Relaxed structures from a DFT study of Ru on Si's site at the Lomer edge dislocation in Si (Fd-3m)

They can include metastable forms and reference structures, such as a clean host or a free molecule. Learned potentials proposed many of the starting structures, and made any amorphous part.

The defect in the dipole's cell (RuSi559, charge +2), relaxed in r2SCAN:
560
Lattice="19.118 -19.3038 -1.9265 19.1181 19.3038 1.9234 0 0 15.3992" pbc="T T T"
Si 29.311 -4.53 -0.084
Si 19.198 -17.252 -0.004
Si 21.212 -15.866 -0.004
Si 17.384 -15.846 -0.005
Si 15.894 -11.683 -0.004
Si 19.628 -11.74 -0.004
Si 23.467 -11.732 -0.003
Si 12.126 -11.56 -0.003
Si 25.447 -10.368 -0.002
Si 10.195 -10.292 -0.001
Si 14.051 -10.294 -0.002
Si 17.782 -10.319 -0.003
Si 21.55 -10.345 -0.003
Si 8.269 -6.47 0
Si 12.11 -6.471 -0.001
Si 15.82 -6.306 -0.002
Si 19.527 -6.191 -0.003
Si 23.394 -6.166 -0.002
Si 27.349 -6.033 -0.014
Si 31.274 -6.033 -0.015
Si 10.191 -5.233 0
Si 6.487 -5.018 0
Si 13.895 -5.017 0
Si 17.578 -4.81 -0.001
Si 21.396 -4.804 -0.001
Si 25.289 -4.741 -0.003
Si 33.334 -4.741 -0.005
Si 8.998 -1.239 -0.001
Si 11.379 -1.24 0.001
Si 5.408 -0.762 -0.001
Si 14.969 -0.761 -0.001
Si 1.538 -0.71 -0.001
Si 18.844 -0.708 0
Si 22.725 -0.67 0
Si 35.902 -0.67 -0.005
Si 26.669 -0.565 -0.016
Si 31.959 -0.567 -0.021
Si 18.844 -18.594 1.921
Si 17.58 -14.49 1.92
Si 21.395 -14.496 1.921
Si 19.529 -13.108 1.921
Si 23.394 -13.134 1.922
Si 15.825 -12.995 1.921
Si 10.19 -9.013 1.924
Si 14.047 -9.01 1.923
Si 17.781 -8.982 1.921
Si 21.549 -8.954 1.922
Si 25.448 -8.931 1.92
Si 29.311 -8.925 1.921
Si 8.26 -7.744 1.925
Si 12.125 -7.744 1.925
Si 15.893 -7.619 1.924
Si 19.627 -7.559 1.923
Si 23.468 -7.568 1.923
Si 27.377 -7.479 1.92
Si 10.189 -3.99 1.925
Si 6.582 -3.717 1.925
Si 13.796 -3.717 1.924
Si 17.379 -3.454 1.923
Si 21.213 -3.432 1.923
Si 25.168 -3.342 1.922
Si 33.457 -3.343 1.92
Si 29.314 -3.09 1.893
Si 8.502 -2.472 1.924
Si 11.876 -2.471 1.926
Si 4.983 -2.093 1.924
Si 15.397 -2.091 1.925
Si 19.199 -2.049 1.926
Si 23.063 -2.021 1.925
Si 35.563 -2.022 1.92
Si 27.062 -1.89 1.921
Si 31.564 -1.89 1.918
Si 7.936 1.899 1.924
Si 12.443 1.899 1.925
Si 3.937 2.022 1.923
Si 16.445 2.022 1.926
Si 20.307 2.05 1.926
Si 24.109 2.09 1.924
Si 34.519 2.092 1.917
Si 27.628 2.468 1.919
Si 31.003 2.469 1.917
Si 10.189 3.115 1.924
Si 6.041 3.346 1.923
Si 14.341 3.344 1.926
Si 18.293 3.435 1.927
Si 22.126 3.454 1.926
Si 25.71 3.717 1.924
Si 32.921 3.718 1.92
Si 29.315 3.986 1.92
Si 8.256 7.485 1.924
Si 12.129 7.484 1.925
Si 16.036 7.569 1.926
Si 19.877 7.56 1.926
Si 23.61 7.619 1.925
Si 27.378 7.743 1.922
Si 10.192 8.927 1.924
Si 14.056 8.934 1.925
Si 17.953 8.956 1.925
Si 21.722 8.983 1.925
Si 25.456 9.01 1.923
Si 23.679 12.996 1.924
Si 16.11 13.135 1.924
Si 19.975 13.109 1.924
Si 18.108 14.497 1.924
Si 21.923 14.491 1.924
Si 19.199 -17.252 3.846
Si 21.212 -15.866 3.846
Si 17.386 -15.845 3.845
Si 15.894 -11.683 3.846
Si 19.627 -11.741 3.846
Si 23.469 -11.73 3.846
Si 12.125 -11.561 3.847
Si 25.449 -10.365 3.847
Si 10.195 -10.292 3.849
Si 14.05 -10.295 3.848
Si 17.782 -10.318 3.847
Si 21.549 -10.345 3.848
Si 8.269 -6.471 3.849
Si 12.11 -6.471 3.849
Si 15.82 -6.306 3.848
Si 19.528 -6.191 3.847
Si 23.397 -6.165 3.848
Si 27.352 -6.032 3.844
Si 31.272 -6.033 3.844
Si 10.191 -5.233 3.85
Si 6.487 -5.018 3.85
Si 13.895 -5.017 3.849
Si 17.578 -4.81 3.849
Si 21.396 -4.803 3.848
Si 25.289 -4.738 3.847
Si 33.334 -4.74 3.845
Si 29.311 -4.57 3.832
Si 8.999 -1.239 3.849
Si 5.409 -0.762 3.849
Si 14.968 -0.761 3.849
Si 1.54 -0.708 3.848
Si 18.842 -0.707 3.85
Si 22.723 -0.669 3.849
Si 35.902 -0.669 3.844
Si 26.665 -0.547 3.847
Si 31.963 -0.547 3.844
Si 7.541 0.55 3.849
Si 3.6 0.671 3.848
Si 34.093 0.764 3.845
Si 28.125 1.241 3.847
Si 30.506 1.242 3.846
Si 10.191 4.575 3.849
Si 6.168 4.743 3.848
Si 25.609 5.017 3.848
Si 33.018 5.019 3.844
Si 29.314 5.231 3.844
Si 8.229 6.038 3.849
Si 12.153 6.037 3.85
Si 27.395 6.469 3.847
Si 31.235 6.47 3.846
Si 17.953 10.347 3.85
Si 25.452 10.293 3.848
Si 14.055 10.371 3.847
Si 16.035 11.734 3.849
Si 19.876 11.742 3.849
Si 23.609 11.683 3.849
Si 12.126 11.824 3.846
Si 22.117 15.847 3.849
Si 18.29 15.869 3.848
Si 20.304 17.253 3.847
Si 11.379 -1.239 3.851
Si 12.838 0.55 3.85
Si 16.783 0.67 3.851
Si 20.663 0.709 3.851
Si 24.537 0.763 3.851
Si 14.215 4.742 3.851
Si 18.109 4.805 3.852
Si 21.926 4.81 3.851
Si 16.108 6.167 3.851
Si 19.977 6.192 3.851
Si 23.684 6.307 3.85
Si 21.721 10.32 3.85
Si 18.844 -18.594 5.77
Si 17.579 -14.49 5.771
Si 21.395 -14.495 5.77
Si 19.529 -13.109 5.771
Si 23.395 -13.132 5.771
Si 15.825 -12.995 5.771
Si 10.19 -9.013 5.774
Si 14.047 -9.011 5.772
Si 17.781 -8.982 5.771
Si 21.55 -8.953 5.772
Si 25.45 -8.93 5.772
Si 29.311 -8.924 5.772
Si 8.26 -7.745 5.775
Si 12.125 -7.745 5.775
Si 15.893 -7.619 5.773
Si 19.627 -7.559 5.772
Si 23.468 -7.567 5.772
Si 27.377 -7.479 5.773
Si 10.189 -3.989 5.774
Si 6.582 -3.717 5.775
Si 13.795 -3.717 5.774
Si 17.379 -3.454 5.772
Si 21.212 -3.433 5.773
Si 25.165 -3.342 5.773
Si 33.46 -3.344 5.771
Si 29.313 -3.109 5.772
Si 8.502 -2.472 5.774
Si 11.876 -2.472 5.776
Si 4.983 -2.093 5.774
Si 15.396 -2.091 5.775
Si 19.198 -2.049 5.775
Si 23.06 -2.02 5.774
Si 35.564 -2.021 5.77
Si 27.06 -1.893 5.773
Si 31.566 -1.894 5.77
Si 7.937 1.899 5.774
Si 12.443 1.899 5.775
Si 3.938 2.023 5.773
Si 16.445 2.022 5.776
Si 20.306 2.05 5.775
Si 24.107 2.093 5.775
Si 34.522 2.095 5.769
Si 27.628 2.473 5.772
Si 31.002 2.473 5.771
Si 10.189 3.115 5.774
Si 6.041 3.346 5.773
Si 14.34 3.345 5.776
Si 18.292 3.434 5.777
Si 22.125 3.456 5.777
Si 25.709 3.718 5.774
Si 32.922 3.719 5.77
Si 29.316 3.991 5.772
Si 8.256 7.487 5.773
Si 12.128 7.486 5.774
Si 16.034 7.571 5.775
Si 19.876 7.56 5.775
Si 23.61 7.619 5.775
Si 27.378 7.742 5.772
Si 10.192 8.93 5.774
Si 14.054 8.937 5.774
Si 17.954 8.956 5.775
Si 21.722 8.983 5.775
Si 25.456 9.009 5.773
Si 23.679 12.997 5.774
Si 16.108 13.137 5.773
Si 19.974 13.11 5.774
Si 18.108 14.498 5.773
Si 21.924 14.491 5.773
Si 19.198 -17.251 7.695
Si 21.212 -15.866 7.694
Si 17.384 -15.846 7.696
Si 15.894 -11.683 7.696
Si 19.627 -11.74 7.696
Si 23.468 -11.73 7.697
Si 12.126 -11.56 7.698
Si 25.448 -10.365 7.697
Si 10.195 -10.292 7.699
Si 14.051 -10.294 7.698
Si 17.782 -10.319 7.696
Si 21.549 -10.345 7.696
Si 8.269 -6.47 7.699
Si 12.109 -6.471 7.699
Si 15.82 -6.306 7.697
Si 19.528 -6.191 7.697
Si 23.397 -6.165 7.697
Si 27.352 -6.032 7.701
Si 31.272 -6.033 7.7
Si 10.191 -5.233 7.7
Si 6.487 -5.018 7.7
Si 13.895 -5.017 7.699
Si 17.578 -4.81 7.698
Si 21.396 -4.803 7.698
Si 25.289 -4.738 7.699
Si 33.334 -4.739 7.697
Si 29.312 -4.57 7.712
Si 8.998 -1.239 7.699
Si 11.379 -1.239 7.7
Si 5.409 -0.762 7.699
Si 14.968 -0.761 7.699
Si 1.54 -0.708 7.697
Si 18.842 -0.707 7.699
Si 22.723 -0.669 7.699
Si 35.902 -0.669 7.694
Si 26.666 -0.547 7.7
Si 31.963 -0.547 7.696
Si 12.838 0.55 7.7
Si 7.541 0.55 7.698
Si 3.599 0.671 7.697
Si 16.783 0.67 7.701
Si 20.663 0.708 7.701
Si 24.537 0.763 7.699
Si 34.093 0.764 7.693
Si 28.125 1.241 7.697
Si 30.506 1.242 7.697
Si 10.191 4.576 7.699
Si 6.168 4.744 7.698
Si 14.214 4.742 7.7
Si 18.108 4.805 7.701
Si 21.925 4.811 7.701
Si 25.609 5.017 7.7
Si 33.018 5.019 7.695
Si 29.313 5.231 7.699
Si 8.229 6.039 7.699
Si 12.153 6.039 7.699
Si 16.107 6.168 7.7
Si 19.976 6.192 7.701
Si 23.684 6.306 7.7
Si 27.395 6.47 7.698
Si 31.234 6.469 7.697
Si 17.953 10.347 7.699
Si 21.721 10.32 7.7
Si 25.453 10.293 7.698
Si 14.054 10.373 7.699
Si 16.035 11.734 7.698
Si 19.876 11.742 7.699
Si 23.61 11.683 7.698
Si 12.127 11.825 7.698
Si 22.117 15.847 7.698
Si 18.29 15.869 7.697
Si 20.304 17.253 7.696
Si 18.843 -18.593 9.62
Si 17.58 -14.49 9.62
Si 21.394 -14.496 9.62
Si 19.529 -13.108 9.621
Si 23.394 -13.134 9.621
Si 15.824 -12.996 9.621
Si 10.19 -9.013 9.624
Si 14.047 -9.01 9.622
Si 17.781 -8.982 9.621
Si 21.55 -8.954 9.621
Si 25.448 -8.931 9.624
Si 29.31 -8.925 9.623
Si 8.259 -7.744 9.625
Si 12.125 -7.744 9.625
Si 15.893 -7.619 9.623
Si 19.627 -7.559 9.622
Si 23.468 -7.568 9.622
Si 27.377 -7.479 9.625
Si 10.189 -3.989 9.624
Si 6.582 -3.717 9.625
Si 13.796 -3.717 9.623
Si 17.379 -3.454 9.622
Si 21.213 -3.432 9.622
Si 25.169 -3.342 9.624
Si 33.458 -3.343 9.621
Si 8.502 -2.472 9.624
Si 11.876 -2.471 9.625
Si 4.983 -2.094 9.623
Si 15.397 -2.091 9.624
Si 19.199 -2.049 9.624
Si 23.063 -2.021 9.624
Si 35.563 -2.022 9.619
Si 27.063 -1.89 9.626
Si 31.565 -1.89 9.622
Si 7.936 1.899 9.623
Si 12.443 1.898 9.624
Si 3.937 2.023 9.622
Si 16.445 2.022 9.625
Si 20.306 2.049 9.625
Si 24.108 2.09 9.626
Si 34.518 2.092 9.62
Si 27.627 2.468 9.626
Si 31.002 2.47 9.624
Si 10.189 3.115 9.624
Si 6.041 3.346 9.622
Si 14.341 3.345 9.625
Si 18.293 3.434 9.626
Si 22.126 3.455 9.626
Si 25.71 3.717 9.624
Si 32.921 3.718 9.619
Si 29.315 3.986 9.624
Si 8.256 7.486 9.624
Si 12.128 7.486 9.624
Si 16.034 7.571 9.625
Si 19.876 7.561 9.625
Si 23.61 7.619 9.625
Si 27.378 7.743 9.623
Si 10.192 8.93 9.624
Si 14.054 8.937 9.623
Si 17.953 8.956 9.624
Si 21.722 8.983 9.625
Si 25.456 9.01 9.623
Si 23.679 12.997 9.623
Si 16.108 13.137 9.623
Si 19.974 13.11 9.623
Si 18.108 14.498 9.622
Si 21.924 14.491 9.622
Si 29.316 -3.09 9.65
Si 19.198 -17.252 11.545
Si 21.211 -15.866 11.545
Si 17.385 -15.845 11.545
Si 15.894 -11.683 11.546
Si 19.627 -11.741 11.546
Si 23.467 -11.732 11.546
Si 12.125 -11.56 11.547
Si 25.447 -10.368 11.546
Si 10.195 -10.292 11.549
Si 14.051 -10.294 11.548
Si 17.782 -10.319 11.546
Si 21.55 -10.345 11.546
Si 8.269 -6.47 11.549
Si 12.109 -6.47 11.549
Si 15.82 -6.306 11.547
Si 19.527 -6.191 11.546
Si 23.395 -6.166 11.546
Si 10.191 -5.233 11.55
Si 6.486 -5.018 11.549
Si 13.895 -5.017 11.549
Si 17.578 -4.81 11.548
Si 21.396 -4.804 11.546
Si 25.29 -4.74 11.549
Si 33.334 -4.741 11.547
Si 8.998 -1.239 11.549
Si 5.408 -0.762 11.548
Si 14.969 -0.761 11.549
Si 1.538 -0.709 11.547
Si 18.843 -0.708 11.549
Si 22.723 -0.67 11.548
Si 35.9 -0.669 11.543
Si 7.541 0.55 11.548
Si 12.838 0.55 11.55
Si 3.598 0.67 11.547
Si 34.089 0.761 11.547
Si 28.123 1.231 11.548
Si 30.506 1.232 11.546
Si 10.191 4.575 11.548
Si 6.168 4.743 11.547
Si 14.215 4.742 11.55
Si 25.609 5.015 11.55
Si 33.017 5.017 11.545
Si 29.313 5.232 11.547
Si 8.229 6.038 11.548
Si 12.153 6.037 11.549
Si 16.108 6.167 11.549
Si 23.684 6.306 11.55
Si 27.394 6.469 11.548
Si 31.235 6.469 11.546
Si 17.953 10.347 11.549
Si 21.721 10.32 11.55
Si 25.452 10.294 11.548
Si 16.034 11.734 11.548
Si 19.875 11.742 11.548
Si 23.609 11.684 11.548
Si 22.117 15.847 11.547
Si 18.29 15.869 11.547
Si 20.304 17.253 11.545
Si 27.35 -6.033 11.559
Si 31.276 -6.034 11.558
Si 29.316 -4.531 11.627
Si 11.379 -1.239 11.55
Si 26.668 -0.566 11.565
Si 31.958 -0.565 11.559
Si 16.784 0.67 11.551
Si 20.664 0.709 11.55
Si 24.539 0.759 11.552
Si 18.109 4.805 11.55
Si 21.926 4.81 11.55
Si 19.976 6.192 11.55
Si 14.055 10.372 11.551
Si 12.126 11.824 11.55
Si 18.843 -18.593 13.471
Si 17.58 -14.49 13.47
Si 21.394 -14.497 13.47
Si 19.529 -13.108 13.471
Si 23.394 -13.134 13.471
Si 15.824 -12.996 13.471
Si 10.19 -9.012 13.473
Si 14.048 -9.01 13.472
Si 17.782 -8.982 13.471
Si 21.55 -8.954 13.471
Si 25.446 -8.936 13.472
Si 29.311 -8.928 13.472
Si 8.26 -7.744 13.474
Si 12.126 -7.744 13.474
Si 15.894 -7.619 13.473
Si 19.627 -7.559 13.472
Si 23.469 -7.567 13.472
Si 27.373 -7.487 13.472
Si 10.188 -3.989 13.474
Si 6.58 -3.718 13.475
Si 13.796 -3.717 13.473
Si 17.38 -3.456 13.472
Si 21.213 -3.437 13.472
Si 25.167 -3.349 13.473
Si 33.457 -3.349 13.47
Ru 29.313 -3.105 13.471
Si 8.501 -2.472 13.473
Si 11.876 -2.471 13.475
Si 4.981 -2.093 13.473
Si 15.398 -2.091 13.474
Si 19.2 -2.049 13.475
Si 23.061 -2.019 13.474
Si 35.563 -2.019 13.469
Si 27.115 -1.947 13.475
Si 31.512 -1.947 13.468
Si 7.936 1.899 13.473
Si 12.444 1.898 13.474
Si 3.937 2.022 13.472
Si 16.446 2.021 13.475
Si 20.308 2.049 13.475
Si 24.108 2.09 13.474
Si 34.521 2.092 13.469
Si 27.63 2.467 13.472
Si 31 2.467 13.47
Si 10.189 3.115 13.474
Si 6.04 3.346 13.472
Si 14.341 3.344 13.475
Si 18.293 3.435 13.476
Si 22.126 3.456 13.476
Si 25.711 3.715 13.474
Si 32.92 3.715 13.469
Si 29.315 3.987 13.471
Si 8.256 7.485 13.473
Si 12.129 7.484 13.473
Si 16.036 7.569 13.474
Si 19.877 7.56 13.475
Si 23.61 7.619 13.474
Si 27.378 7.743 13.472
Si 10.192 8.927 13.474
Si 14.056 8.934 13.473
Si 17.953 8.956 13.474
Si 21.722 8.983 13.475
Si 25.456 9.01 13.473
Si 23.679 12.997 13.473
Si 16.11 13.135 13.472
Si 19.974 13.11 13.473
Si 18.108 14.498 13.471
Si 21.923 14.491 13.472
Si 7.541 0.55 15.398
Si 12.838 0.55 15.4
Si 3.599 0.671 15.397
Si 16.784 0.67 15.401
Si 20.664 0.709 15.401
Si 24.54 0.759 15.397
Si 34.09 0.76 15.391
Si 28.124 1.232 15.396
Si 30.507 1.231 15.395
Si 10.191 4.575 15.399
Si 6.168 4.743 15.397
Si 14.215 4.741 15.4
Si 18.109 4.805 15.401
Si 21.926 4.81 15.401
Si 25.609 5.016 15.398
Si 33.017 5.017 15.393
Si 29.313 5.232 15.395
Si 8.229 6.038 15.398
Si 12.153 6.037 15.399
Si 16.108 6.167 15.4
Si 19.977 6.192 15.4
Si 23.684 6.306 15.4
Si 27.394 6.469 15.397
Si 31.235 6.469 15.396
Si 17.953 10.347 15.399
Si 21.721 10.32 15.399
Si 25.452 10.294 15.398
Si 14.058 10.366 15.399
Si 16.034 11.735 15.398
Si 19.876 11.742 15.398
Si 23.609 11.684 15.398
Si 12.131 11.817 15.398
Si 22.115 15.845 15.398
Si 18.288 15.863 15.398
Si 20.301 17.254 15.396
